Within TM, ordered Ba0.5Sr0.5LaAl2O6 [No. 139] (remark: doubtful: it includes the strain energy of another functional's geometry) is found to have a mixing enthalpy with respect to P4/mmm BaLaAl2O6 and P4/mmm SrLaAl2O6 of 3.199 meV per atom.

The (100) surface of Hf6CN5 [No. 12] (6.8 Å thick) was studied in PBEsol, where its average nearest-neighbor distance equals 2.195 angstrom, its slab thickness between the outermost nuclei equals 4.673 angstrom and its minimum interatomic distance equals 2.119 angstrom.